Q: What does DFT (r2SCAN) give for orthorhombic V20Si4C7P [Cmm2, orthorhombic]?
A: The formation energy is -0.61 eV/atom.

Task: estimate the DFT (r2SCAN) result for orthorhombic K2MgO2 [Ibam, orthorhombic].
Answer: formation energy -1.89 eV/atom

Q: What does r²SCAN+rVV10 give for trigonal Mo2Te3Se [P3m1, trigonal]?
A: The formation energy is -0.40 eV/atom.

Q: What does DFT (r2SCAN) give for trigonal KBa2Nb3O9 [P-3m1, trigonal]?
A: The formation energy is -3.03 eV/atom.

Task: estimate the r²SCAN+D4 result for rhombohedral TbBiTe3 [R3m, rhombohedral].
Answer: formation energy -0.96 eV/atom

Task: estimate the DFT (r2SCAN) result for tetragonal Y7ScPd40Sn8 [I4/mmm, tetragonal].
Answer: formation energy -0.71 eV/atom

Q: What does DFT (r2SCAN) give for monoclinic Rb4BiSc(IO3)10 [C2, monoclinic]?
A: The formation energy is -0.86 eV/atom.

Q: What does DFT (r2SCAN) give for NbFeSi2 [Pbam]?
A: The formation energy is -0.48 eV/atom.

Q: What does DFT (r2SCAN) give for tetragonal Hf2ZrGe2 [P4/mbm, tetragonal]?
A: The formation energy is -0.80 eV/atom.

Task: estimate the vdW-DF3-opt2 result for rhombohedral SnSb2Te4 [R-3m, rhombohedral].
Answer: formation energy -0.17 eV/atom
In the lab, SnSb2Te4 (R-3m) shows a formation enthalpy of -143.6 kJ/mol (298 K, EMF measurements).

Q: What does DFT (r2SCAN) give for orthorhombic LiB6C [Amm2, orthorhombic]?
A: The formation energy is -0.27 eV/atom.

Q: What does r²SCAN+rVV10 give for tetragonal Tl2Ag2TiS4 [P42/mcm, tetragonal]?
A: The formation energy is -0.72 eV/atom.

Q: What does HSEsol give for triclinic Sr32HfV7N32 [P1, triclinic]?
A: The formation energy is -1.04 eV/atom.

Q: What does r²SCAN+rVV10 give for monoclinic Cd3Te2S [Cc, monoclinic]?
A: The formation energy is -0.59 eV/atom.

Task: estimate the r²SCAN+rVV10 result for tetragonal Zn5SeS4 [I-4m2, tetragonal].
Answer: formation energy -0.94 eV/atom

Task: estimate the DFT (r2SCAN) result for GeO [P212121].
Answer: formation energy -1.17 eV/atom
When GeO (phase not stated) is measured, the formation enthalpy is -62.6 kcal/mol (298.15 K, brown form).

Task: estimate the r²SCAN+rVV10 result for hexagonal Sc2GaTe [P63/mmc, hexagonal].
Answer: formation energy -0.86 eV/atom

Task: estimate the HSEsol result for rhombohedral PbSn3Te4 [R3m, rhombohedral] (non-spin-polarized).
Answer: formation energy -0.32 eV/atom

Task: estimate the r²SCANh result for Ag16Al15BSe8S24 [P1].
Answer: formation energy -0.87 eV/atom

Task: estimate the DFT (r2SCAN) result for orthorhombic Sc11Ga20WO48 [F222, orthorhombic].
Answer: formation energy -2.60 eV/atom

Q: What does r²SCAN+rVV10 give for monoclinic Sr3Al2O6 [P21, monoclinic]?
A: The formation energy is -3.17 eV/atom.
Experimentally, Sr3Al2O6 (Pa-3) has a formation enthalpy of -844.79 kcal/mol, or -3.3303 eV/atom (298 K).

Q: What does r²SCANh give for tetragonal Ag8Cd4TiSi3S16 [I-4m2, tetragonal]?
A: The formation energy is -0.65 eV/atom.

Task: estimate the hybrid DFT (HSE06) result for orthorhombic Zn3O(SO4)2 [Cmcm, orthorhombic].
Answer: formation energy -1.52 eV/atom
Measurements on Zn3O(SO4)2 (phase not stated) find a formation enthalpy of -2320.4 kJ/mol (298 K).

Q: What does DFT (r2SCAN) give for KSi2BO6 [P212121]?
A: The formation energy is -2.85 eV/atom.

Q: What does r²SCAN+rVV10 give for hexagonal PbW17Se36 [P-6m2, hexagonal]?
A: The formation energy is -0.52 eV/atom.

Task: estimate the DFT (r2SCAN) result for orthorhombic La2Ga4O9 [Pbam, orthorhombic].
Answer: formation energy -2.58 eV/atom

Task: estimate the DFT (r2SCAN) result for orthorhombic DyCd5 [Cmmm, orthorhombic].
Answer: formation energy -0.21 eV/atom

Task: estimate the r²SCAN+rVV10 result for tetragonal Sc2Sb [P4/nmm, tetragonal].
Answer: formation energy -0.92 eV/atom

Q: What does DFT (r2SCAN) give for cubic Nb6FeAl [Pm-3, cubic]?
A: The formation energy is -0.11 eV/atom.

Q: What does DFT-PBEsol give for BaLa3Te4 [Cmmm]?
A: The formation energy is -1.62 eV/atom.

Q: What does HSEsol give for tetragonal Mg2TeS [I-42d, tetragonal]?
A: The formation energy is -1.27 eV/atom.

Q: What does HSEsol give for rhombohedral CaHgO2 [R-3m, rhombohedral]?
A: The formation energy is -1.82 eV/atom.